Calculations on the MoH₄Cl···SiH₃Cl product complex formed by gas-phase ligand exchange between MoH₃Cl₂ and SiH₄ (doublet) with ωB97X-D3(BJ) yield a Mo-H Mayer bond order (longer additional bond between the two reactants) of 0.18, a H-Si distance (additional bond between the two reactants) of 2.03 Å, a H-Si Mayer bond order (additional bond between the two reactants) of 0.21, a total Hirshfeld charge on the first reactant's atoms of -0.12 e and a net spin population on the first reactant's atoms of 0.87.